DFT results

compound & space group & case & functional & remark & formation energy [eV/atom] \\
\hline
Na₂H₂SbCl & Pm, #6 & - & DFT (PBE) & - & -0.52 \\
Cd3SSeTe & Cm & Cm order with 57% unlike pairs & DFT (PBE) & doubtful: it includes the strain energy of another functional's geometry & -0.56 \\
WTa₃Se₂Te₆ & P3m1, #156 & - & DFT-LDA & doubtful: it includes the strain energy of another functional's geometry & -0.35 \\
stannite-type Cu₂HgSiTe₄ & - & - & WC & - & -0.01 \\
FePd₂Pt & Pmmm, #47 & - & PET-OMat-S (machine-learned potential) & - & -0.10 \\
GaBi & P4/nmm, #129 & - & DFT (PBE) & - & 0.04 \\
KAlGeO₄ & P31c, #159 & - & MACE-MPA-0 (machine-learned potential) & - & -2.43 \\
Ba₂N & R3̄m, #166 & - & PET-OMAD-S (machine-learned potential) & doubtful: it includes the strain energy of another functional's geometry & -0.50 \\